Q: What does r²SCAN give for BaO8V3 (C2/m)?
A: The volume per atom is 15.1 Å^3/atom.

Task: estimate the rVV10 result for CaH2S2 (P-3m1).
Answer: volume per atom 19.1 Å^3/atom

Q: What does rVV10 give for Br4C4S3 (P-1) (under biaxial strain of -1.5% in the (010) plane)?
A: The volume per atom is 22.0 Å^3/atom.

Q: What does GGA-PBEsol give for Cr3Au5 (Cmmm) (-1.5% biaxial strain in the (001) plane) (remark: not the ground state)?
A: The volume per atom is 16.1 Å^3/atom.